{"compound": "gas-phase dissociative electron attachment e⁻ + Si(NH2)(OMe)3 → Si(OMe)3 + NH2⁻", "method": "PBE0-D3(BJ)//ωB97X-D3(BJ)", "remark": "not checked against measurements", "thermodynamic threshold (T = 0 K) [eV]": 4.19}
{"compound": "dissociative attachment (e + NiO → Ni + O⁻, gas phase)", "method": "r2SCAN-D4//ωB97X-D3(BJ)", "remark": "not checked against measurements; the double hybrid and the other functionals disagree; an electronic state is unsure", "thermodynamic threshold (T = 0 K) [eV]": 2.80}
{"compound": "gas-phase dissociative ionization e⁻ + AlMe2(NCO) → AlMe2 + NCO⁺ + 2 e⁻", "method": "CCSD(T)//ωB97X-D3(BJ)", "remark": "not checked against measurements", "thermodynamic threshold (T = 0 K) [eV]": 17.18}
{"compound": "gas-phase dissociative ionization e⁻ + SeH(NMe2) → Se(NMe2)⁺ + H + 2 e⁻", "method": "CCSD(T)//ωB97X-D3(BJ)", "remark": "not checked against measurements", "thermodynamic threshold (T = 0 K) [eV]": 10.36}